Within RPBE + Boltzmann transport, CRu₃Sc (Pm-3m, no. 221) (remark: the same calculation in r2SCAN missed its lab check) is found to have a resistivity due to electron-phonon scattering at 295 K of 19.2 μΩ·cm, a resistivity due to electron-phonon scattering at 373 K of 24.9 μΩ·cm and a resistivity due to electron-phonon scattering at 673 K of 45.8 μΩ·cm.
LiPd₂Tl (I4/mmm, no. 139) was studied in r2SCAN + Boltzmann transport with electron-phonon scattering (remark: this method missed its lab check), where its phonon-limited electrical resistivity along a at 295 K equals 8.02 μΩ·cm, its ρ_ph along the c axis at 295 K equals 3.06 μΩ·cm, its 295 K lattice-scattering resistivity ρ_ph (harmonic mean over the three principal axes) equals 5.20 μΩ·cm and its phonon-limited electron mean free path at 295 K, calculated as ρλ divided by the phonon-limited resistivity equals 23.0 nm.